Simulation summary

DFT (PBEsol) gives silver metaborate (C2/m) a unit cell dimension a of 10.06 Å, a lattice constant b of 4.053 Å, a c of 5.157 Å, a crystallographic density Dx of 5.096 g cm⁻³, an average nearest-neighbor distance ⟨dNN⟩ of 1.641 Å and a lattice parameter β (conventional cell) of 110.9 degrees.